{"compound": "cadmium silicon phosphide", "space_group": "#33", "system": "(210) facet", "method": "r2SCAN+rVV10", "surface formation energy [J/m^2]": 0.89}
{"compound": "Y5Pd2Au", "space_group": "#130", "method": "DFT-r2SCAN", "mass per unit volume [g cm⁻³]": 7.06, "decomposition energy (negative if stable) [meV/atom]": 27, "energy of cohesion [eV atom⁻¹]": 4.73, "density of states at the Fermi level [per eV per atom]": 0.79}
{"compound": "Mg2Cu", "space_group": "Fddd", "system": "slab: large", "method": "DFT-r2SCAN", "remark": "−0.15 eV and −0.48 eV on other faces", "E_ads(Cl) − E_ads(OH) (r²SCAN) [eV]": -0.17}
{"compound": "Rb4CaCl6", "space_group": "#167", "method": "r2SCAN+rVV10", "mass per unit volume [g cm⁻³]": 2.82, "decomposition energy (negative if stable) [meV/atom]": -8, "energy of cohesion [eV atom⁻¹]": 3.67}
{"compound": "KBa4Sr3Bi3Te3", "space_group": "#146", "system": "(01-12) facet", "method": "r2SCAN+rVV10", "remark": "perhaps lowered by a distortion", "surface formation energy [J/m^2]": 0.58}
{"compound": "Sn2B2O7", "space_group": "C2/m", "system": "(11-1) surface", "method": "DFT-r2SCAN", "surface formation energy [J/m^2]": 0.81}
{"compound": "TaSbO4F2", "space_group": "#145", "method": "DFT-r2SCAN", "calculated band gap Eg [eV]": 3.93}
{"compound": "Y8Rh3Pt21", "space_group": "#225", "method": "DFT-r2SCAN", "compression modulus [GPa]": 182}
{"compound": "Rb4Fe16GeAsTe14", "space_group": "#8", "method": "DFT-r2SCAN", "mass per unit volume [g cm⁻³]": 5.52, "decomposition energy (negative if stable) [meV/atom]": 109, "energy of cohesion [eV atom⁻¹]": 3.48, "density of states at the Fermi level [per eV per atom]": 0.08}
{"compound": "LaCu6Ti8O24", "space_group": "#47", "method": "DFT-r2SCAN", "remark": "the magnetic order is undecided", "maximum local moment m_max [μ_B]": 0.65, "magnetization [T]": 0.03, "E(lowest non-FM order) − E(FM) [meV per magnetic atom]": -4.9}
{"compound": "Sc4Hf3O12", "space_group": "#2", "system": "(111) facet", "method": "DFT-r2SCAN", "r2SCAN energy change on adsorption of H2 without dissociation [eV]": -0.10}
{"compound": "Ba2Sc8Ni7Sb8S2", "space_group": "P-4m2", "method": "DFT-r2SCAN", "mass per unit volume [g cm⁻³]": 6.05, "decomposition energy (negative if stable) [meV/atom]": 34, "energy of cohesion [eV atom⁻¹]": 4.70, "density of states at the Fermi level [per eV per atom]": 0.07}
{"compound": "Co2FeN3", "space_group": "#44", "system": "temperature: 1000", "method": "PET-OMat", "CTE anisotropy Δα (max − min over a, b and c) between 300 K and 1000 K, from MD using a universal MLIP [ppm/°C]": 8.6}
{"compound": "MgGa2Te4", "space_group": "#7", "method": "derived from HSE06, and from the study of doping limits (r2SCAN, against HSE06's band edges)", "Fermi energy range ΔEF between the two doping limits [eV]": 0.79}
{"compound": "AuScS2", "space_group": "R-3m", "system": "P on S's site", "method": "r2SCAN, against HSE06's band edges", "position of the defect's donor level below E_CBM [eV]": 1.81, "acceptor level position above Ev [eV]": 0.67, "depth of the deepest CTL from the closest band edge [eV]": 0.67, "peak position of the acceptor luminescence band [eV]": 1.15, "classical capture barrier height in the configuration coordinate diagram [eV]": 0.96}
{"compound": "rutile TiO2", "space_group": "P42/mnm", "system": "(100) surface", "method": "DFT-r2SCAN", "NH3 adsorption energy (r2SCAN) [eV]": -1.19}
{"compound": "CsCdIn2As3", "space_group": "#131", "method": "DFT-r2SCAN", "compression modulus [GPa]": 43}
{"compound": "Na2Ca(O2)2", "space_group": "P21/c", "method": "DFT-HSE06", "calculated band gap Eg [eV]": 4.35}
{"compound": "Ba2LaCu2Si2", "space_group": "#166", "system": "(0001) facet", "method": "r2SCAN+rVV10", "surface formation energy [J/m^2]": 0.38}
{"compound": "Pt2B", "space_group": "#164", "method": "r2SCAN+rVV10", "cell volume per atom [Å³ per atom]": 13.0}
{"compound": "GeTe2", "space_group": "P42/nmc", "method": "r2SCAN+D4", "cell volume per atom [Å³ per atom]": 33.0}
{"compound": "Cu4TiS4", "space_group": "#215", "method": "DFT-HSE06", "cell volume per atom [Å³ per atom]": 17.8}
{"compound": "Ba2NdFe3O9", "space_group": "#165", "method": "r2SCAN+U", "cell volume per atom [Å³ per atom]": 12.2}
{"compound": "Pb2(BF4)F3", "space_group": "#2", "system": "(100) facet", "method": "r2SCAN+rVV10", "surface formation energy [J/m^2]": 0.31}